Ge, defect pair of substitutional nitrogen and substitutional gallium (NGe–GaGe), at the measured lattice, charge 0
functional: r2SCAN
q$_{Bader}$(Ge) averaged over 3 atoms 2.6 Å from the defect center: 0.39 e
q$_{Bader}$(Ge) averaged over 3 atoms 3.1 Å from the defect center: -0.10 e
q$_{Bader}$(Ge) averaged over 5 atoms 4.0 Å from the defect center: -0.01 e
q$_{Bader}$(Ge) averaged over 2 atoms 4.3 Å from the defect center: -0.01 e
q$_{Bader}$(Ge) averaged over 3 atoms 4.8 Å from the defect center: -0.01 e

rutile GeO2 (P42/mnm), Cd on Ge's site, charge -2, atom: Ge with 6 O at 1.80 to 1.94 Å, 2.9 Å from the defect
functional: r2SCAN
QTAIM atomic charge of Ge in the ground state: 2.61 e
shift in the QTAIM atomic charge of Ge from its value in the defect-free crystal: 0.03 e